Simulation summary

chalcopyrite CdSnP2 (space group I-42d) by r²SCAN -> V/N 25.5 Å³ per atom
Sc₃CrO₆ (space group No. 148) by PBE+U -> formation energy -3.48 eV/atom